Sr2GdIrO6 (space group P21/c) / r²SCAN / electric field gradient V_zz at Sr -4.33 ×10²¹ V/m² / electric field gradient asymmetry η at the strontium nucleus 0.51 / size of the Sr NMR quadrupolar coupling C_Q 31.9 MHz / Sr NQR frequency ν_NQR (highest line) 5.21 MHz / electric field gradient V_zz at Gd 1.68 ×10²¹ V/m² / electric field gradient asymmetry η at the gadolinium nucleus 0.89
monoclinic YAgK2Cl6 (space group P2_1/c) / r2SCAN+rVV10 / electric field gradient V_zz at Y 0.68 ×10²¹ V/m² / electric field gradient asymmetry η at the yttrium nucleus 0.40
orthorhombic HfZnSr2S5 (space group Cmc2_1) / r²SCAN / electric field gradient V_zz at Zn 8.70 ×10²¹ V/m² / electric field gradient asymmetry η at the zinc nucleus 0.40 / size of the Zn NMR quadrupolar coupling C_Q 25.7 MHz / Zn NQR frequency ν_NQR (highest line) 7.48 MHz / electric field gradient V_zz at Hf -14.5 ×10²¹ V/m² / electric field gradient asymmetry η at the hafnium nucleus 0.50
tetragonal CuPt9Sb2 (space group P4/mmm) / r²SCAN / electric field gradient V_zz at Cu 1.81 ×10²¹ V/m² / electric field gradient asymmetry η at the copper nucleus 0.00 / size of the Cu NMR quadrupolar coupling C_Q 9.62 MHz / Cu NQR frequency ν_NQR (highest line) 4.81 MHz / electric field gradient V_zz at Sb 0.80 ×10²¹ V/m² / electric field gradient asymmetry η at the antimony nucleus 0.00